compound & space group & functional & remark & result \\
\hline
RbCa2TaO5 & Immm & mBEEF & doubtful & hole mass (harmonic mean over directions) 2.421 m_e \\
ReVS₃Te & P3m1 & rVV10 & - & theoretical band gap 0.00 eV \\
Rb₂NaInF₆ & I4/m & r2SCAN & doubtful; without LO-TO splitting & highest zone-center phonon frequency 514 cm-1 \\
Ca₃SeTe₂ & P3̄m1 & HSE06 & - & theoretical band gap 2.34 eV \\